Computed values

BBr3 + (CH3)2NNH2 → BBr2NHN(CH3)2 + HBr (gas-phase protonolysis) by ωB97X-D3(BJ) -> first reactant's reacting B–Br bond length 1.89 Å, MBO of the reacting B–Br bond in reactant 1 1.38, Hirshfeld atomic charge on boron in reactant 1 0.09 e, separation between the H and N atoms of the second reactant's reacting bond 1.01 Å, Mayer bond order of the second reactant's reacting hydrogen–nitrogen bond 0.99